Compound; Space group; System; Method; Remark; Result
the gas-phase dissociation CClI3 → CClI2 + I; -; -; r2SCAN-D4//ωB97X-D3(BJ); not checked against measurements; BDE(0 K) 1.36 eV
the reaction SiHCH3* → SiCH3* + H* on W(110); -; -; harmonic transition-state theory on optB88-vdW//rev-vdW-DF2; the same calculation in rev-vdW-DF2 missed its lab check on barriers; "log10 kf(200 °C) in s⁻¹ 12.9; log10 kf(300 °C) in s⁻¹ 13.0; log10 kf(400 °C) in s⁻¹ 13.0; log10 of the reverse rate coefficient in s⁻¹ per surface site at 300 °C, for unit coverages of the reacting species 9.3"
oxygen vacancy near the interface of nitridation-treated SiO2 on the polar surfaces of 4H-SiC; -; depth 0.9 Å in a-SiO2 from interface 1, Si-face 4H-SiC(0001)/nitrided SiO2, site bound to 2 Si; HSE06; "one site in one model; this method missed its lab check; includes rebonding"; mass-weighted distortion ΔQ (+2/0) 7.3 amu^½ Å
gas-phase dissociative ionization e⁻ + InCl2(NMe2) → InCl2 + NMe2⁺ + 2 e⁻; -; -; B2GP-PLYP-D3(BJ)//ωB97X-D3(BJ); "not checked against measurements; a ground state's spin is unsure; the ion is taken intact, though it has a lower isomer"; reaction threshold energy from thermochemistry at 0 K 11.21 eV
zircon-type HfSiO4; -; Ti incorporated on the Hf sublattice (Ti_Hf), ground-state configuration in each charge state; HSE06; not checked against measurements; "ΔEf (q = 0) at a hydrostatic volume change ΔV/V0 = -1.5% -155 meV; ΔEf (q = 0) at a hydrostatic volume change ΔV/V0 = +1.5% 145 meV; ΔE_form (-2% biaxial strain, (001) plane, q = 0) -355 meV; ΔE_form (+2% biaxial strain, (001) plane, q = 0) 247 meV; formation enthalpy change of the defect in charge state 0 with uniaxial loading along [100] to -1% strain, preferred orientation -78 meV; formation enthalpy change of the defect in charge state 0 with uniaxial loading along [100] to +1% strain, preferred orientation 66 meV"
atomic O adsorbed on Ru(0001) precovered with 5.0 O per nm²; -; 1.59 nm² cell; optB88-vdW//rev-vdW-DF2; the same calculation in rev-vdW-DF2 missed its lab check on clean surfaces; formation energy ΔEf with respect to gaseous H2O and H2 -0.10 eV
aqueous In(OH)2(H2O)-OIn(OH)2(H2O) + HF2⁻ reaction (In–O cleavage, In2O3 cluster model); -; microsolvated by 3 extra waters, 1 mol/L etchant, metal binds the entering ligand first; ωB97M-V/SMD//B3LYP-D4; "this method missed its lab check; the change with temperature is unreliable; the metal has fewer neighbors than in many solids, so may react far more easily than its film; the metal may hold too few waters; ωB97M-V's barriers on metals are below measured ones; forms with a further bridge, which can be much lower, were left out"; "largest free energy barrier at 80 °C measured from the reactants or any preceding minimum 35.2 kJ mol⁻¹; log10(k_Eyring/s⁻¹) per bond at 80 °C with 1 mol/L etchant 7.7"
CHC* → CH* + C* on O-precovered Mo(110) (6.2 O/nm²); -; slab area 1.12 × 10⁻¹⁴ cm² per cell; harmonic transition-state theory on RPBE//rev-vdW-DF2; the layer rearranges into a higher form than its reference, and a lower one may exist; log10 of the reverse rate coefficient in s⁻¹ per surface site at 300 °C, for unit coverages of the reacting species -0.9
Ir; Fm-3m, No. 225; Ru_Ir at the (111) CTB; RPBE on r2SCAN geometries; not checked against measurements; ΔE_seg (site adjacent to the fault plane, nearest position, negative = segregation favored) -0.038 eV
InGaZnO4 in the amorphous phase; -; "O atom (bonded to 1 Ga and 3 Zn; 3.14 Å from the defect) at an O vacancy (charge +2; the missing O was bonded to 1 Ga and 3 Zn; nearest metals Zn at 2.1 Å, Zn at 2.1 Å, Ga at 2.1 Å, Zn at 2.3 Å and Ga at 3.1 Å)"; HSE06 on r2SCAN geometries; "such values missed their lab check; a learned potential made the glass"; ¹⁷O quadrupolar coupling constant C_Q 1.89 MHz
HfO2; Pca2_1, No. 29; Ta interstitial migration, path: the lowest for long-range travel along one line, charge +2; r²SCAN; "depends on the cell's size; a rival form or path lies close; the supercell may bias an open shell's anisotropy; it may have changed its form; not checked against measurements"; migration energy at +2% biaxial strain in the (001) plane 2.270 eV
amorphous Si3N4 with 4.3 NH2 and 4.3 NH per nm²; -; reaction N-H* + Ru(dmpd)2 → N-Ru(dmpd)* + Hdmpd (Ru(dmpd)2 = bis(2,4-dimethylpentadienyl)ruthenium), 1.16 nm² cell, gas at 10 Pa; transition-state theory on optB88-vdW//r2SCAN+rVV10; "not checked against measurements; its edge-sharing tetrahedra may be unusually reactive; one patch of a glass that a learned potential made; the slab has a lower form"; "EA (Arrhenius) for volatile product desorption at 250 °C 1.38 eV; log10 of the first-order rate constant for desorption of the gaseous product in s⁻¹ at 250 °C 7.0"
atomic Al adsorbed on Al/Sc-terminated Al3Sc(111) precovered with 13.8 Al per nm²; -; slab area 1.16 × 10⁻¹⁴ cm² per cell; optB88-vdW//rev-vdW-DF2; the same calculation in rev-vdW-DF2 missed its lab check on clean surfaces; "ΔE_form vs. Al(s) 0.21 eV; coverage-induced change in adsorption energy from the clean surface (positive if weaker) 0.23 eV"
gaseous CF3CO; -; name: trifluoroacetyl radical; PBE0-D3(BJ)//ωB97X-D3(BJ); not checked against measurements; "ionisation energy (vertical) 10.17 eV; EA_v 0.82 eV; anion VDE 1.91 eV"
the gas-phase reaction WO2(OEt)2 → WO2(OEt) + OEt; -; -; ωB97M(2)//PBE0-D3(BJ); not checked against measurements; DH_298 (bond dissociation enthalpy) 447.6 kJ mol⁻¹
SiO2/strained-Si0.75Ge0.25(001) (in-plane lattice constant of Si); -; "Si atom (bonded to 3 O at 1.64 to 1.66 Å and 1 Si at 2.51 Å; 1.3 Å from the defect's centre; 3.7 Å into the amorphous SiO2 from the interface) at an O vacancy (charge 0; 4.5 Å into the amorphous SiO2 from the interface) in a stack"; HSE06; "one small model of the interface; the alloy is an ordered stand-in"; ground-state IAO charge of Si 1.40 e